* Ag3InI6O18 (P-1): r2SCAN electrons per atom (filled shells, Ag 4d) 9.9, band centre from the valence band top (filled shells, Ag 4d) -1.26 eV, electrons per atom (filled shells, In 5s) 0.5, band centre from the valence band top (filled shells, In 5s) -6.86 eV, electrons per atom (filled shells, In 5p) 0.7, band centre from the valence band top (filled shells, In 5p) -5.06 eV
* Ni8BaAs4 (I4/m): r2SCAN electrons per atom (filled shells, Ba 5p) 6.0, band centre from the Fermi level (filled shells, Ba 5p) -14.00 eV, electrons per atom (filled shells, Ni 3d) 8.9, band centre from the Fermi level (filled shells, Ni 3d) -2.07 eV, electrons per atom (filled shells, As 4s) 1.7, band centre from the Fermi level (filled shells, As 4s) -12.31 eV
* ZnAu2Mg (Fm-3m): r2SCAN electrons per atom (filled shells, Au 5d) 9.8, band centre from the Fermi level (filled shells, Au 5d) -5.09 eV, electrons per atom (filled shells, Zn 3d) 10, band centre from the Fermi level (filled shells, Zn 3d) -7.79 eV
* Nb4ZnInC2 (P-6m2): r2SCAN electrons per atom (filled shells, Nb 4d) 4.2, band centre from the Fermi level (filled shells, Nb 4d) -3.04 eV, electrons per atom (filled shells, Zn 3d) 9.9, band centre from the Fermi level (filled shells, Zn 3d) -6.93 eV, electrons per atom (filled shells, In 5s) 1.1, band centre from the Fermi level (filled shells, In 5s) -6.06 eV
* RuNi3Y2Si4 (P-4m2): r2SCAN electrons per atom (filled shells, Si 3p) 2.9, band centre from the Fermi level (filled shells, Si 3p) -3.75 eV
* TiV2Pt (P42/mmc): r2SCAN electrons per atom (filled shells, Ti 3d) 3.0, band centre from the Fermi level (filled shells, Ti 3d) -1.75 eV, electrons per atom (filled shells, V 3d) 3.9, band centre from the Fermi level (filled shells, V 3d) -1.65 eV, electrons per atom (filled shells, Pt 5d) 8.8, band centre from the Fermi level (filled shells, Pt 5d) -4.63 eV
* Sr2LaPaS6 (R3): r²SCAN+rVV10 electrons per atom (filled shells, La 5d) 1.8, electrons per atom (filled shells, La 4f) 0.2, band centre from the valence band top (filled shells, La 4f) -0.77 eV, electrons per atom (filled shells, Pa 6d) 2.8, electrons per atom (filled shells, Pa 5f) 1.7, band centre from the valence band top (filled shells, Pa 5f) -0.79 eV
* Au2AgSc (Pmmn): r2SCAN electrons per atom (filled shells, Sc 3d) 1.9, band centre from the Fermi level (filled shells, Sc 3d) -2.57 eV, electrons per atom (filled shells, Ag 4d) 9.8, band centre from the Fermi level (filled shells, Ag 4d) -4.99 eV, electrons per atom (filled shells, Au 5d) 9.7, band centre from the Fermi level (filled shells, Au 5d) -4.81 eV
* InZnSrBa (F-43m): r2SCAN electrons per atom (filled shells, Ba 5p) 6.0, band centre from the Fermi level (filled shells, Ba 5p) -13.76 eV, electrons per atom (filled shells, Zn 3d) 10, band centre from the Fermi level (filled shells, Zn 3d) -7.15 eV, electrons per atom (filled shells, In 5s) 1.7, band centre from the Fermi level (filled shells, In 5s) -4.98 eV
* Er(SO4)(OH) (P21/c): r2SCAN electrons per atom (filled shells, O 2p) 4.9, band centre from the valence band top (filled shells, O 2p) -2.77 eV
* Pd2CuTe2 (Ibam): r2SCAN electrons per atom (filled shells, Cu 3d) 9.7, band centre from the Fermi level (filled shells, Cu 3d) -3.23 eV, electrons per atom (filled shells, Pd 4d) 9.3, band centre from the Fermi level (filled shells, Pd 4d) -2.94 eV, electrons per atom (filled shells, Te 5s) 1.8, band centre from the Fermi level (filled shells, Te 5s) -12.08 eV
* layered perovskite lanthanum dititanate (P2_1): r2SCAN electrons per atom (filled shells, La 5d) 1.1, band centre from the valence band top (filled shells, La 5d) -2.51 eV, electrons per atom (filled shells, La 4f) 0.2, band centre from the valence band top (filled shells, La 4f) -1.41 eV, electrons per atom (filled shells, Ti 3d) 2.0, band centre from the valence band top (filled shells, Ti 3d) -2.77 eV
* CuCs5P2 (P6_3/mmc): r²SCAN+rVV10 electrons per atom (filled shells, Cs 5p) 5.9, band centre from the valence band top (filled shells, Cs 5p) -10.31 eV, electrons per atom (filled shells, Cu 3d) 9.8, band centre from the valence band top (filled shells, Cu 3d) -2.27 eV, electrons per atom (filled shells, P 3p) 4.7, band centre from the valence band top (filled shells, P 3p) -1.19 eV
* Tl3AcPu2Se6 (C2/m): r²SCAN+rVV10 electrons per atom (filled shells, Tl 6s) 1.9, band centre from the valence band top (filled shells, Tl 6s) -4.67 eV, electrons per atom (filled shells, Tl 6p) 0.9, electrons per atom (filled shells, Ac 6d) 1.8, electrons per atom (filled shells, Ac 5f) 0.4, band centre from the valence band top (filled shells, Ac 5f) -2.29 eV
* Am2Cs5S4AtCl8 (Immm): r²SCAN+rVV10 electrons per atom (filled shells, Cs 5p) 6.0, band centre from the valence band top (filled shells, Cs 5p) -7.01 eV, electrons per atom (filled shells, Am 6d) 2.0, electrons per atom (filled shells, Am 5f) 6.3, band centre from the valence band top (filled shells, Am 5f) -0.77 eV, electrons per atom (filled shells, S 3p) 4.2
* SrZnNi(PO4)2 (P-1): r²SCAN+U electrons per atom (filled shells, Zn 3d) 9.9, band centre from the valence band top (filled shells, Zn 3d) -4.30 eV, electrons per atom (filled shells, Ni 3d) 8.2, band centre from the valence band top (filled shells, Ni 3d) -2.37 eV, electrons per atom (filled shells, P 3p) 1.0, band centre from the valence band top (filled shells, P 3p) -5.18 eV